First-principles data

Ta2Hf4O13 (space group Ima2, orthorhombic) by r2SCAN → magnetic moment per atom 0.0 μB/atom
D022-Ga3Ti by PBE → bulk modulus B_0 100 GPa
TlCe3C (space group Pm-3m, cubic) by r2SCAN → maximum local moment m_max 0.75 μB, μ_0M_s 0.24 T, unsigned degree of spin polarisation at E_F 59 %, energy change from FM to the most stable non-FM ordering 10 meV per magnetic atom
FeGa4N5 (space group C2), transition: Néel by r2SCAN+rVV10 fit to orders, Monte Carlo → antiferromagnetic ordering temperature T_N by total-energy mapping 597 K
In2BeS4 (space group I-42m, tetragonal) by HSE06 → calculated band gap 2.8 eV
Tl8Pt9Na2 (space group P6/mmm, hexagonal) by r2SCAN → magnetic moment per atom 0.0 μB/atom
K2Ge4O9 (space group P6_3/m, hexagonal) by G0W0@r2SCAN, before the exciton → calculated E_g (G0W0, no excitonic correction) 5.92 eV
Nb6Mn3O11 (space group P-3m1, trigonal) by r2SCAN+U → min(donor d weight at VB edge, acceptor d weight at CB edge) 2 %
In2Au3 (space group P-3m1, trigonal) by r2SCAN → ρ_calc 12.85 g cm⁻³, decomposition energy (negative if stable) 6 meV per atom, cohesive energy (E_coh) 3.23 eV per atom, DOS at the Fermi level 0.26 per eV per atom
Fe2O3 (space group Ibca, orthorhombic) by r2SCAN+U → ρ_calc 5.07 g cm⁻³; vs measured: Fe2O3 (hematite, R-3c): density = 5.12 g/cm³
ThCr2Si2-type Ir2SmSi2 by PBE (remark: 4f levels left out) → calculated band gap 0.0 eV
Zn2PtLi (space group Fm-3m, cubic) by r2SCAN → shear modulus G 32 GPa, modulus of elasticity in tension 89 GPa